DFT results

Q: What does harmonic transition-state theory on RPBE//rev-vdW-DF2 give for cleavage of SiHCl3* into SiCl3* + H* on a CoSi2(111) slab terminated by Si and pre-covered by 3.4 acac per nm² (1.49 nm² cell, acac: acetylacetonate) (remark: the layer has a lower arrangement that the search missed; counts from the reactant's rearranged layer; the barrier may be too low, as DFT didn't follow the whole path; a lower path may have been missed; may be too fast, as any rise to the separated fragments isn't counted)?
A: The common logarithm of the reaction probability per surface collision from the gas phase at 300 °C, layer blocking not included is -31.0.

Task: estimate the optB88-vdW//rev-vdW-DF2 result for adsorbed CN on the Al/Ru-terminated (110) surface of RuAl (in-plane cell area 1.01 nm²) (remark: not checked against measurements; lies above a mixture of thinner and denser layers in rev-vdW-DF2).
Answer: integral formation energy per adsorbate at 8.9 nm⁻² coverage, vs. CH4(g), NH3(g) and H2(g) 2.18 eV

Q: What does DD-r2SCAN give for N on O's site in HfO2 (Pca21) (on the O site with 3 Hf neighbours at a mean 2.10 Å, net spin 0 μB at charge +3 and 1 μB at charge +2) (remark: it has rearranged away from the named sites; a lower electronic state was found; the carrier changes its orbital on the way; one vibration describes it poorly; from an extrapolated curve; such barriers missed their lab check, and real ones can be far lower)?
A: The electron capture barrier Eb (classical, CCD, initial charge state q = +3) is 0.03 eV.

Q: What does optB88-vdW//rev-vdW-DF2 give for Br-precovered Mo(321) (6.3 Br per nm²) with adsorbed HCOO (in-plane cell area 1.11 nm²) (remark: the same calculation in rev-vdW-DF2 missed its lab check on clean surfaces)?
A: The formation energy referenced to gas-phase H2O, CH4 and H2 is 0.51 eV and the change in adsorption energy relative to the clean surface (positive = weaker binding) is 1.10 eV.

Task: estimate the r2SCAN+rVV10 result for the band of the umbrella of CH3 bonded to C (mixed with the wag of CH2 bonded to C and N; 3 modes per cell) at the reacting site after the step N-H* + Hf(NEtMe)4 → N-Hf(NEtMe)3* + HNEtMe on Si(100)-(2×1) with coadsorbed NH2 and H (one pair per dimer, all NH2 along one edge of the dimer row) (in-plane cell area of 1.2 nm²) (remark: the product may have lower forms).
Answer: mean harmonic wavenumber weighted by IR intensity 1376 cm^-1

Q: What does r2SCAN on HSE06 geometries give for a F atom occupying an O lattice site in zirconium(IV) silicate (I4_1/amd) (charge 0, spin 1/2, about Cs symmetry, nucleus: Zr with 7 O at 2.06 to 2.28 Å and 1 F at 2.28 Å, 3.91 Å from the atom with the most spin) (remark: hardly checked against measurements for such a metal; this charge is never the stable one; much of the isotropic part may be the PAW potential's error; the isotropic part is numerically unsure by about 3 MHz; the orbital term is left out, and may be large; the isotropic part lacks core polarization; in a test radical the isotropic part was over 25% off the all-electron value)?
A: The isotropic component of the ⁹¹Zr hyperfine tensor is 9.66 MHz.

Task: estimate the transition-state theory on r2SCAN+rVV10 result for the etch step *NbCl3 + *Cl → NbCl4(g) (the Nb is an adatom, and takes Cl from the terrace) on Nb(110) with 3.3 Cl per nm² on its terrace (1.23 nm² cell) (remark: not checked against measurements; a higher saddle may lie on the way; the products lie above the transition state; the saddle may be that of another motion).
Answer: log10 of the barrier-crossing rate constant in s⁻¹ at 25 °C 4.4, log10 of the barrier-crossing rate constant in s⁻¹ at 250 °C 8.0 and log10 of the barrier-crossing rate constant in s⁻¹ at 600 °C 10.0

Q: What does r2SCAN on HSE06 geometries give for a Ta atom occupying a Hf lattice site in ordered Hf0.5Zr0.5O2 (Pc) (polar orthorhombic phase, Hf and Zr in alternate (001) planes, charge 0, spin 1/2, about C1 symmetry, nucleus: O with 1 Ta at 2.12 Å, 2 Zr at 2.15 to 2.25 Å and 1 Hf at 2.25 Å, 2.12 Å from the atom with the most spin) (remark: in a test radical the isotropic part was over 25% off the all-electron value)?
A: The isotropic part of the ¹⁷O hyperfine tensor is -2.54 MHz and the axial component of the ¹⁷O hyperfine tensor, (A∥ − A_iso)/2 is -3.33 MHz.

Q: What does LAK on r2SCAN geometries give for an O atom (neighbours Ga at 1.85 Å (which has 4 O), Ga at 1.92 Å (4 O), Ga at 2.06 Å (4 O); 2.32 Å from the defect) at an O vacancy holding one H (charge +1; as H on metal; the missing O was bonded to 3 Ga and 1 Zn; nearest metals Ga at 1.8 Å, Ga at 2.0 Å, Ga at 2.4 Å, Zn at 2.6 Å and Ga at 3.6 Å) in amorphous multicomponent oxide with In, Ga and Zn cations in a mole ratio of 1:4:1 (remark: such values missed their lab check; a learned potential made the glass)?
A: The NQCC C_Q for ¹⁷O is 5.70 MHz and the electric field gradient asymmetry parameter is 0.64.

Task: estimate the TASK result for Si on C's site near the interface of nitrided SiO2 on the polar faces of 4H-SiC (5.8 Å into the 4H-SiC from interface 2, the C face, (000-1), of 4H-SiC against nitrided SiO2, at a site bonded to 4 Si) (remark: one site in one model; the same calculation in HSE06 missed its lab check).
Answer: +1/0 CTL referenced to the 4H-SiC VBM 0.12 eV

Task: estimate the r2SCAN meta-GGA result for B on C's site in 3C-SiC (F-43m) (net spin 2 μB at charge +1 and 1 μB at charge 0) (remark: one charge would lose its carrier to a band; such energies were too low in their lab check).
Answer: vertical PL energy, conduction band electron captured by the defect at q = +1 1.51 eV and vertical valence-band-to-defect transition energy, initial charge +1 0.22 eV

Task: estimate the rev-vdW-DF2 result for Rh-substituted PtSi(011) (Si-terminated, one Si → Rh, site depth 3.1 Å) (c > a > b cell setting).
Answer: signed vertical distance of Rh above the clean slab's top atoms -2.74 Å, Rh offset from the lattice site 0.42 Å, nearest-neighbor Rh–Si distance 2.38 Å, nearest-neighbor Rh–Pt distance 2.68 Å, q_Bader(Rh) -0.36 e and max. host atom displacement 0.69 Å

Q: What does r2SCAN+rVV10 give for vacancy-compensated Zn-doped Pca2₁ ZrO2, Zn on 3.12% of cation sites and vacancies on 1.56% of O sites (Zr31ZnO63 SQS supercell, one configuration, matched to the polar phase's (001) plane at 0% biaxial strain, own lowest-energy orientation) (remark: not checked against measurements)?
A: The shortest cell edge in the pseudocubic setting is 5.058 Å, the length of the middle pseudocubic axis is 5.095 Å and the longest pseudocubic lattice constant is 5.264 Å.

Q: What does r2SCAN meta-GGA give for interstitial N next to a vacancy of Ni in Ni5Al3 (Cmmm) (vacancy on the 2a Ni site, with the a axis shorter than b) (remark: not checked against measurements)?
A: The formation energy relative to the most stable N site in the extreme Ni-rich limit, where a native defect has zero formation energy is 1.02 eV, the formation energy relative to the most stable N site in the extreme Al-rich limit, where a native defect has zero formation energy is 0.69 eV and the formation energy relative to the most stable N site, at the midpoint of the chemical potential range is 0.85 eV.

Task: estimate the rev-vdW-DF2//r2SCAN+rVV10 result for the ligand transfer O* + PCl3 → O-PCl2* + Cl*, which hands Cl to a top Y atom (originally bonded to 5 O) on bare bixbyite Y2O3(111) (1.94 nm² cell) (remark: not checked against measurements; the ligand ends on another atom).
Answer: E(product) − E(separated reactants) -3.29 eV and ΔE_rxn (separated reactants → product, most favourable site found) -3.77 eV

Q: What does r2SCAN on PBEsol geometries give for randomly placed Zr atoms on Si sites in Zr2Si (I4/mcm) (6.2 per 100 lattice sites, or 19% of the Si sites)?
A: The g(EF), electronic density of states per atom at the Fermi level is 0.62 states/(eV atom).